{"formula": "Ge2STe(010)", "sg": "Cm", "case": "6.0 Å thick layer", "xc": "r2SCAN", "conduction band minimum below the vacuum level [eV]": 4.22}
{"formula": "SnGeO4(010)", "sg": "Pmn21", "case": "9.3 Å thick layer", "xc": "LDA", "conduction band minimum below the vacuum level [eV]": 7.00}